Calculated properties

[r²SCAN ΔSCF on r²SCAN+rVV10 geometries] hydroxyl-terminated wurtzite ZnO(0001) with bridging OH at a surface density of 5.6 nm⁻², surface Zn atom (bonded to 3 O, and to F of the adsorbate; 1.4 Å below the adsorbate-free surface's top heavy atom) beside reacted ClF3 (split into ClF2 (on O and Zn) and F (on Zn)), adsorbate coverage of 0.92 per nm² (remark: its lab check passed, but had no case like this; the slab has an unscreened polarization field; other products may be lower): final-state contribution to the Zn 2p3/2 core-level shift relative to the substrate peak = 0.27 eV